free-standing HfO2 slab (parent phase: non-polar orthorhombic Pbcn, orientation: (100), cation layers: 6), indexing cell 4.9 × 5.7 × 5.2 Å, biaxial strain: -3%, adsorbates: none | r2SCAN on r2SCAN+rVV10 geometries (remark: not checked against measurements) | excess energy of the equally strained parent bulk over the zero-strain bulk monoclinic polymorph (P21/c) 139.8 meV per cation
isolated slab with 8 metal-atom layers built from bulk P42/nmc Hf0.5Zr0.5O2 in the (100) orientation, layered order with alternate Hf and Zr planes, 3.6 × 3.6 × 5.2 Å reference cell for indices, -3% biaxial lattice strain, no surface passivation | PBEsol on r2SCAN+rVV10 geometries (remark: not checked against measurements) | excess energy of the equally strained parent bulk over the zero-strain bulk monoclinic polymorph (P21/c) 129.6 meV per cation
a free-standing (011) film of 8 cation layers cut from polar orthorhombic (Pca21) ZrO2, polar axis c, at +3% biaxial strain, with 1 × (OH⁻ added on the positive face and H⁺ added on the negative face) per 40 Å² cell | LDA on r2SCAN+rVV10 geometries (remark: not checked against measurements) | excess energy of the equally strained parent bulk over the zero-strain bulk monoclinic polymorph (P21/c) 145.2 meV per cation